When gaseous GaBr3(CO)⁺ (doublet, cation of: tribromo(carbonyl)gallium) is calculated with ωB97X-D3(BJ), the largest angle subtended at Ga by Br and C is 106 degrees.